Computed values

| Crystal | Theory | Remark | Activation energy relative to the separately adsorbed reactants [eV] |
|---|---|---|---|
| *Ru(CH2CHCH2) + *O → *Ru(CH2CCH2) + *OH on Ru(0001) | optB88-vdW//rev-vdW-DF2 | the same calculation in rev-vdW-DF2 missed its lab check | 1.94 |